Calculated properties

ordered CoGa0.8Al0.2 (P4/mmm, no. 123), (110) surface plane, 8.0 Å thick film / r²SCAN / work function Φ: 4.9 eV
YAgAl (P-6m2), (11-20) surface, 4.6 Å film / r²SCAN (remark: doubtful: the cells may differ in a second way, such as a distortion that only some of them made, so their differences needn't come from the stated change) / work function Φ: 3.7 eV